formula & system & theory & remark & result \\
\hline
a C dangling bond (backed by three C, a C on a Si site of the top layer) near the interface of SiO2 on the polar faces of 4H-SiC (model 4) & 0.9 Å into the 4H-SiC from interface 1, the Si face, (0001), of 4H-SiC against SiO2, total charge +1, reaction: C-H → bare C + H in a nearby bond & HISS & one path at one site in one model; the bonds that change differ from those named; more than one step, with one saddle converged; the same calculation in HSE06 missed its lab check & E$_a$,rev 0.21 eV \\
amorphous oxide of In and Ga in the atomic ratio 1:2 & In atom (neighbours O at 2.11, 2.17 and 2.23 Å; H at 2.11 Å; nearest metal Ga at 3.19 Å; 2.07 Å from the defect) with the most spin in its sphere at an O vacancy holding one H (charge 0; as H on metal; the missing O was bonded to 1 In and 3 Ga; nearest metals Ga at 2.1 Å, In at 2.1 Å, Ga at 2.3 Å, Ga at 2.4 Å and Ga at 3.3 Å) & DFT (r2SCAN) & not checked against measurements; a learned potential made the glass; this method's Ga and In couplings were 30 to 70% too small in two measured radicals; the isotropic part lacks core polarization; this form is never the stable one in HSE06 & ¹¹⁵In hyperfine tensor average (A$_{xx}$ + A$_{yy}$ + A$_{zz}$)/3 6876 MHz; ¹¹⁵In HFCC (smallest-magnitude principal component) 6797 MHz; ¹¹⁵In A-tensor principal value (middle by absolute value) 6800 MHz; ¹¹⁵In hyperfine interaction along the principal axis of strongest coupling 7031 MHz \\
Mo(CO)₆ adsorbed on TiN(111) with a full monolayer of NH at the next N lattice sites & associative (non-dissociative) adsorption at 1.08 nm⁻² & r²SCAN+rVV10 & an idealized termination & surface deformation energy 0.01 eV; adsorbate deformation energy 0.02 eV; E$_{int}$ between the deformed adsorbate and surface -0.47 eV; nonlocal dispersion component of E$_{ads}$ -0.37 eV \\
gas-phase reaction Mo(OEt)5 → Mo(OH)(OEt)4 + C2H4 & - & PBE0-D3(BJ) & not checked against measurements & enthalpy of activation at 298 K (one step) 233.6 kJ/mol; entropy of activation at 298 K and 1 bar (one step) -7 J/(mol K) \\
a-HfO$_2$ between two TiN(001) contacts & O atom (bonded to 3 Hf at 2.15 to 2.21 Å and 1 Ti at 2.21 Å; 2.2 Å into the amorphous HfO2 from the electrode's outer plane) in a stack & r²SCAN ΔSCF & atoms' shifts narrowly missed their lab check; one small model of the interface; the stack has a lower, rebuilt form; the shift's zero is unsure by a few tenths of an eV & O 1s CLS vs. mean BE in a-HfO$_2$ at 3–5.5 Å from the metal 0.10 eV \\
the C49 ZrSi2(001) / 7.3 O atoms per nm² / C49 ZrSi2(001) junction & listed from the bottom up, close-packed rows parallel & DFT (r2SCAN) & an idealized interface; a lower structure may exist & Bader charge per area on the O (positive = electron loss) -11.1 e/nm² \\
an O vacancy in amorphous In2O3 & 180-atom sample no. 7 & DD-PBE0 & a learned potential made the glass; not checked against measurements & energy separation E$_C$ − E$_T$ for the +2/0 transition between the lowest-energy sites of the two charge states -0.12 eV \\
clean (111) facet of Pt & tetrakis(tert-butoxo)hafnium adsorbed, 10 Pa gas pressure, 1.67 nm² cell & transition-state theory on optB88-vdW//r²SCAN+rVV10 & not checked against measurements; its electronic state is in doubt & log10 of the equilibrium site occupancy (fraction of sites) by the intact molecule at 250 °C, neglecting reactions 0.0 \\
α-quartz O$_2$Si & v$_\text{O}$-B$_\text{Si}$ associate, energetically preferred configuration in each charge state & DD-r²SCAN & the pair may not be bound; not checked against measurements & (-1/0) defect level above the top of the valence band 7.23 eV; pressure derivative of the (0/-1) level position above the valence-band maximum -91 meV/GPa; pressure coefficient of the depth of the (0/-1) charge transition level below the conduction band edge 220 meV/GPa \\
clean (110) facet of W & Mo(CO)6 adsorbed on a full inhibitor layer of trimethoxy(propyl)silane (bound by Si(nPr)(OMe)3 → SiC5H13O2* + CH2O* + ½ H2; 2.0 per nm²), less one molecule per cell,, 1.48 nm² supercell & transition-state theory on r²SCAN+rVV10 & not checked against measurements; the reference layer relaxed to a lower form; with estimated vibrations & E$_a$(molecular desorption, 250 °C) in the Arrhenius rate law 0.83 eV; log₁₀ of the Arrhenius prefactor for desorption of the intact molecule, in s⁻¹, at 250 °C 19.5; log10 of the rate constant for non-dissociative desorption in s⁻¹ at 150 °C 9.6; log10 of the rate constant for non-dissociative desorption in s⁻¹ at 250 °C 11.5; log10 of the rate constant for non-dissociative desorption in s⁻¹ at 350 °C 12.8 \\
non-crystalline HfO$_2$ layer over a non-crystalline Al$_2$O$_3$ underlayer & O atom (bonded to 2 Hf at 2.01 to 2.12 Å and 1 Al at 2.04 Å; 2.3 Å from the defect's centre; 1.0 Å into the amorphous HfO2 from the interface) at an O vacancy (charge 0; 1.0 Å into the amorphous Al2O3 from the interface) in a stack & HSE06 ΔSCF & atoms' shifts narrowly missed their lab check; one small model of the interface & O 1s CLS vs. the same atom with the defect absent 0.03 eV \\
amorphous oxide of Ga and Zn in the atomic ratio 2:1 & hydroxyl's O at interstitial H (charge +1) & HSE06 ΔSCF on r²SCAN geometries & a learned potential made the glass; without the cell's charged background, about 0.2 eV higher per unit of positive charge; some sites include a lasting rearrangement of the glass & average O 1s binding energy shift of 6 sites with respect to the O average in the defect-free film 1.31 eV; O 1s binding energy minus its mean over O atoms in the defect-free film, lowest of 6 sites 0.95 eV; ΔBE(O 1s) relative to the O mean in the defect-free film (max of 6 sites) 1.80 eV \\
4H-SiC(0001), with one H on each top Si atom & etch step (*C)SiH3 + H(g) → *C• + SiH4(g) (H• breaking the last Si-C back bond, from the Si side; once the site has reacted with 2 H2), 0.98 nm² cell & transition-state theory on HSE06-D3(BJ)//r²SCAN+rVV10 & this method missed its lab check on barriers; a lower path may exist; on the hexagonally stacked one of this polytype's two terraces; other bonds change too; semilocal DFT tends to lower or remove radicals' barriers & base-10 logarithm of the reaction rate in s⁻¹ per unoccupied site, starting from the gaseous reactant at 1 Torr and 25 °C 1.4; base-10 logarithm of the reaction rate in s⁻¹ per unoccupied site, starting from the gaseous reactant at 1 Torr and 250 °C 3.2; base-10 logarithm of the reaction rate in s⁻¹ per unoccupied site, starting from the gaseous reactant at 1 Torr and 600 °C 4.1 \\
the gas-phase dissociative electron attachment e⁻ + ZnCl(NSi2H6) → Zn(NSi2H6)⁻ + Cl & - & CCSD(T)//ωB97X-D3(BJ) & not checked against measurements & 0 K thermochemical limit for the reaction 2.48 eV \\
clean β-Ga$_2$O$_3$(010) surface & top Ga atom (originally bonded to 3 O) carrying 3 acac (the surface has 3 H on its O atoms), 1.37 nm² surface cell & r²SCAN+rVV10 & crowded by its periodic images; the surface is metastable, as it has a lower form & Bader atomic charge of Ga 2.07 e; summed ligand Bader charge -2.08 e; outward displacement Δz of the gallium atom 1.71 Å; smallest bond length linking the gallium atom to the surface 1.91 Å; number of unbroken bonds between the Ga atom and the surface 2 \\
OZn & point defect C$_\text{O}$, neutral defect with 2 unpaired electrons, concentration 1 × 10²⁰ cm⁻³ & HSE06 (partly with r²SCAN force constants) + T-matrix and Boltzmann transport & the same calculation in r2SCAN missed its lab check; leaves out scattering by the defect's spin or reorientation; the change in the bonds probably reaches beyond the atoms calculated; from a small supercell, whose images affect the defect strongly; the longest shear waves are probably too slow & average defect scattering rate of 0.5 THz phonons from mass contrast alone 3.9e-05 ns⁻¹; average defect scattering rate of 1 THz phonons from mass contrast alone 0.00055 ns⁻¹ \\
gaseous CHFCl2 & name: dichlorofluoromethane & CCSD(T)//ωB97X-D3(BJ) & - & vertical IE 11.90 eV; IE_ad 11.38 eV \\
HCOOH on Ru(10$\bar{1}$5) & - & detailed balance with unit sticking on r²SCAN+rVV10//rev-vdW-DF2 & the same calculation in rev-vdW-DF2 missed its lab check on binding energies; some starts fell apart, so it may be short-lived & log10 of the rate constant for desorption in s⁻¹ at 200 °C 0.6; log10 of the rate constant for desorption in s⁻¹ at 300 °C 3.4; log10 of the rate constant for desorption in s⁻¹ at 400 °C 5.4 \\
bare Co(0001) & inhibitor layer of acetic acid (bound by AcOH → C2H3O2* + ½ H2), 1.47 nm² cell & optB88-vdW//r²SCAN+rVV10 & r2SCAN+rVV10 missed its lab check on layers' densities and losses & reaction energy per molecule for raising the grafting density from 4.8 to 5.4 nm⁻² -1.21 eV; reaction energy per molecule for raising the grafting density from 5.4 to 6.1 nm⁻² -1.03 eV; reaction energy per molecule for raising the grafting density from 6.1 to 6.8 nm⁻² -0.43 eV; reaction energy per molecule for raising the grafting density from 6.8 to 7.5 nm⁻² -0.09 eV \\
gas-phase formation of Ta(HCOO)F$_4$ and HF from TaF$_5$ and HCOOH by protonolysis & - & r²SCAN-D4//ωB97X-D3(BJ) & the same calculation in ωB97M-V missed its lab check on transition metals' reaction enthalpies & enthalpy change from reactants to products at 298 K 3.9 kJ/mol \\
fcc Cu(100) with an ordered adlayer of one O atom per two primitive surface cells & c(2×2) pattern, 13 Å² surface cell & PBEsol + Boltzmann transport & the same calculation in r2SCAN missed its lab check; the layer's order was imposed & surface diffuseness 1 − p (0 = fully specular) 0.099; one surface's contribution to (ρ − ρ$_0$)d in a thick film 1.14 μΩ cm nm \\
CH$_3$NC* dissociation to CH$_2$NC* + H* on the IrAl(110) surface exposing both Al and Ir & - & harmonic transition-state theory on rev-vdW-DF2 & this method missed its lab check on barriers & lg(k$_{fwd}$/s⁻¹) at 200 °C 0.6; lg(k$_{fwd}$/s⁻¹) at 300 °C 2.5; lg(k$_{fwd}$/s⁻¹) at 400 °C 3.9; log10 of the site-normalized backward rate constant in s⁻¹ at unit coverages, 300 °C 5.7 \\
polar orthorhombic ZrO$_2$ (space group 29) with cation-site Mg at 3.12% and compensating O vacancies on 1.56% of the O sublattice & uniform cation-plane-crossing switching path through Pbcm (oxygen crosses), (111) film, ε$_{biax}$ = 0%, one quasirandom Zr$_{31}$MgO$_{63}$ cell & DFT (r2SCAN) & the same calculation in r2SCAN+rVV10 missed its lab check; real films switch at far lower fields & forward intrinsic coercive field (maximum-slope estimate from the switching path) 14.8 MV/cm; intrinsic coercive field from max. dE/dP along the path, backward switching 14.3 MV/cm \\
bare Si(100)-p(2×2) surface with asymmetric dimers & one impact of a neutral 15 eV Ar atom, incident along the normal, on a line that passes 1.79 Å from Si at the top and 0.84 Å from Si 1.4 Å below the top, slab at 0 K, at the moment of the greatest force on the projectile & RPBE on r²SCAN geometries & not checked against measurements; one trajectory, not a mean & potential energy referenced to the undisturbed surface and a distant projectile 6.13 eV \\